DFT results

Calculations on a neutral C vacancy (site 3 of 3) in Ti3Nb2Al2C3 [R3m] (40-atom cell, from the pure elements) with r2SCAN+D3(BJ) yield an E_f of 3.4 eV. With MACE-MPA-0 (machine-learned potential), we obtain for a neutral barium-on-cerium antisite in BaCe2ZnS5 [#140] (vs. pure elements, 36 atoms/cell) an E_f of 0.5 eV.